| Formula | Symmetry | Case | Method | Remark | Result |
|---|---|---|---|---|---|
| C | Fd-3m | Be on C's site next to O on C's site, charge +1, spin 1/2, about Cs symmetry, nucleus: C with 3 C at 1.50 to 1.53 Å and 1 Be at 1.63 Å, 2.71 Å from the atom with the most spin, mean of 2 alike | DD-PBE0 on HSE06 geometries | - | isotropic ¹³C hyperfine coupling constant 14.9 MHz; ¹³C anisotropic hyperfine parameter b (A∥ = a + 2b) 8.26 MHz; spin-up minus spin-down electron count in the atom's Voronoi cell 0.061 electrons |
| molybdenum phosphide | P-6m2, No. 187 | Fe diffusion by exchange with a vacancy, substitutional on the P site, paired with V_P | PBEsol on r2SCAN geometries | not checked against measurements | solute–vacancy binding enthalpy at 0 K (positive when the pair is bound) 0.00 eV |
| prereactive complex of the gas-phase abstraction Sn(N(CH3)2)4 + OH → Sn(CH3NCH2)(N(CH3)2)3 + H2O | - | 2S+1 = 2 | PW6B95-D3(BJ)//ωB97X-D3(BJ) | not checked against measurements | H − H(separated reactants) at 298 K -172.1 kJ/mol |
| polar o-phase Hf0.5Zr0.5O2 (Pca21, No. 29) with S at an anion-site fraction of 6.25% | - | stress-free, one Hf16Zr16O60S4 SQS, homogeneous ferroelectric reversal, oxygen shifting across the cation planes via the Pbcm phase | HSE06 on r2SCAN+rVV10 geometries | - | computed bandgap (at the transition state) 4.0 eV |
| non-crystalline In–Ga–Zn oxide with [In]:[Ga]:[Zn] = 10:1:1 | - | In atom (bonded to 6 O; 3.64 Å from the defect) at an O vacancy with one H 2.5 Å away (charge -1; as H on metal; the missing O was bonded to 2 In and 1 Ga; the metals nearest to the vacant site are In at 1.4 Å, Ga at 1.6 Å, In at 2.2 Å, In at 3.2 Å and In at 3.5 Å) | HSE06 on r2SCAN geometries | such values missed their lab check, which had only other elements; a learned potential made the glass; metals trap two of the electrons, and in HSE06 such forms are almost never as stable as charge +1 | ¹¹⁵In C_Q -211 MHz |
| Zn2SnO4 (P4122) with Ta at 1.5×10²¹ cm⁻³ on 6.25% of Zn sites | - | periodic neutral impurity centers of point group 1, first coordination shell of 6 O, pristine r2SCAN lattice vectors, non-SOC calculation | LAK on r2SCAN geometries | not checked against measurements; its carriers are neither clearly free nor bound | VBM shift upon doping, with host-core alignment -0.096 eV; fraction of spectral weight preserved at the valence band edge 83 %; tantalum character of the valence band edge 0.2 %; spin splitting at the top of the valence band (E_minority − E_majority) 0.007 eV |
| hydroxylated m-HfO2 ((-111)) with surface densities of 2.3 terminal OH, 2.3 bridging OH and 2.3 H2O per nm² | - | reaction O-H* + InMe3 → O-InMe2* + CH4 (first ligand exchange), 1.31 nm² slab cell | HSE06-D3(BJ)//r2SCAN+rVV10 | r2SCAN+rVV10 missed its lab check on barriers; other bonds change too | energy barrier measured from the adsorbed state 0.68 eV; effective energy barrier including the desorption step (largest climb from any state to any later state) 0.68 eV |
| polar Pca2₁ ZrO2 containing Zn on 3.12% of cation sites together with compensating O-site vacancies on 1.56% of O sites | - | ε = -2% (biaxial), (111) film, Zr31ZnO63 SQS supercell, uniform P reversal, oxygen moving across the cation planes via a Pbcm structure | PBEsol | not checked against measurements | polarisation switching barrier 114.0 meV per formula unit; energy of the polarization-reversed state with respect to the starting state, for a fixed dopant arrangement 0.0 meV per formula unit; Ps = ΔP/2 along the c axis 63.9 μC/cm2 |